Simulation summary

Compound	Space group	System	Functional	Remark	Result
amorphous GaZnO_x (Ga/Zn = 1/1)	-	H atom (neighbours Zn at 1.58 Å (which has 3 O), Zn at 1.71 Å (4 O); nearest O at 2.51 and 2.73 Å) at an O vacancy holding one H (charge 0; as H on metal; the missing O was bonded to 1 Ga and 2 Zn; nearest metals Zn at 1.5 Å, Zn at 2.1 Å, Ga at 2.7 Å, Ga at 3.0 Å and Ga at 3.4 Å)	LAK on r2SCAN geometries	a learned potential made the glass; this form is never the stable one in HSE06	net s spin on the atom (in its PAW sphere) 0.003 electrons
CsCl-type RuAl(110) / about 5 Å of melt-quenched TiN / CsCl-type RuAl(110) junction	-	mean value from 3 small supercells, layers from the bottom up, close-packed rows in parallel	r2SCAN + Landauer transport	this method missed its lab check on sharp joins of pure metals; a learned potential made the glass; the film has reacted with the leads	specific resistance 5.04 fΩ m²
hexagonal CdS	-	titanium-for-cadmium substitution	r2SCAN+rVV10 with HSE06 band edges	this method missed its lab check on levels	zero phonon line (hole capture at charge +1) 1.12 eV; relaxation energy (hole capture at charge +1) 0.39 eV; mean phonon energy (hole capture at charge +1) 37 meV; lower bound on the Huang Rhys factor (hole capture at charge +1) 10.5; classical barrier to nonradiative capture (hole capture at charge +1) 0.34 eV; emission width at 300 K (hole capture at charge +1) 0.36 eV
Si₂Cl₆* on the Ni-terminated δ-Ni₂Si(100) surface (axes b < a < c)	-	-	rev-vdW-DF2	-	zero-point energy change on adsorption 0.02 eV; net Bader charge on the adsorbate -0.05 e; work function change on adsorption (one adsorbate per 1.05 nm²) -0.73 eV; highest harmonic wavenumber of the adsorbate 580 cm-1
hydrogen interstitial (H_i) in low-density amorphous InGaZnO₄, density 4.75 g/cc	-	averaged over the O sites of 1 Ga + 2 Zn type	r²SCAN	a learned potential made the glass; not checked against measurements	energy relative to the average O site (charge +1) -0.17 eV
wurtzite GaN with Mg on 12.5% of the cation sites and compensating vacancies on 4.17% of the N sites	-	stress-free, one quasi-random Ga42Mg6N46 cell, single domain	r2SCAN+rVV10	-	clamped-ion piezoelectric constant e33 -0.69 C/m²; internal-strain part of the piezoelectric constant e33 1.74 C/m²; clamped-ion elastic constant C33 409 GPa
clean Cu(111)	-	reaction RuO4 → RuO3* + O* at a full inhibitor layer of aniline (bound by aniline → C6H6N* + ½ H2; 5.4 per nm²), less one molecule per cell,, 1.48 nm² periodic slab, gas held at 10 Pa	transition-state theory on rev-vdW-DF2//r2SCAN+rVV10	not checked against measurements; from a constrained structure, not a true saddle; the adsorbed precursor is ionized, so this holds only at about one per cell; the rate leaves out the wait in a deeper state, so may be far too fast; the top may be a constrained point on the way into the layer; with estimated vibrations	Arrhenius activation energy of the reaction from the adsorbed state (250 °C) 1.14 eV; log10 of the rate constant of the reaction from the adsorbed state in s⁻¹ (250 °C) 1.1
monoclinic HfO2	P21/c	Ti on Hf's site next to a vacancy of O, charge +1, spin 1/2, on the O site with 3 Hf at a mean 2.08 Å, about C1 symmetry, nucleus: Ti with 6 O at 1.96 to 2.28 Å, part of the defect and with the most spin	DD-PBE0 on HSE06 geometries	transition-metal guests' couplings missed their lab check; much of the isotropic part may be the PAW potential's error; the orbital term is left out, and may be large	isotropic ⁴⁷Ti hyperfine coupling a 24.0 MHz